Simulation summary

Calculations on spinel cadmium thioaluminate (Fd-3m, #227) with r2SCAN meta-GGA yield a net magnetization of 0.00 μB per atom.
Calculations on Li2Ti2Ir2O9 (P-3c1, #165) with a learned potential, on a structure that the potential relaxed and DFT didn't yield a volume after relaxation with a machine-learning interatomic potential instead of DFT of 10.24 Å^3/atom, a MLFF formation energy E_form of the MLFF-optimised structure without DFT re-optimisation of -2.052 eV per atom and an energy relative to competing phases from a machine-learning potential, on a geometry optimized with the potential but not with DFT of 111 meV/atom.
Calculations on MoBe2 (I4/mmm) with r2SCAN meta-GGA yield an enthalpy of formation of 0.04 eV per atom.
With r2SCAN meta-GGA, we obtain for Bi4Ga2O9 (P2_1/c, #14) a calculated energy band gap of 3.12 eV.
Calculations on double perovskite Ba2DySbO6 with r2SCAN meta-GGA yield an enthalpy of formation of -2.96 eV per atom.
With r2SCAN meta-GGA, we obtain for AlHf6Ge13O38(AsO4) (P-1, #2) a calculated energy band gap of 4.20 eV.
Calculations on Li2MgZrO4 (Imm2) with r2SCAN meta-GGA yield a net magnetization of 0.00 μB per atom.
Calculations on LiTa2N3 (Pnma, #62) with r2SCAN meta-GGA yield an incompressibility of 237 GPa.
With r2SCAN meta-GGA, we obtain for a Li2Y14SnSi15(001) slab (Pmm2, #25) a surface energy σ of 0.31 J/m^2.
With r2SCAN meta-GGA, we obtain for K3SbO (P1, #1) a net magnetization of 0.00 μB per atom.
With DFT (PBEsol), we obtain for a La4YON4(31-2) slab (C2/m, #12) a surface energy σ of 0.75 J/m^2.
Calculations on TaNb2Re3 (Pm, #6) with r2SCAN meta-GGA yield a net magnetization of 0.00 μB per atom.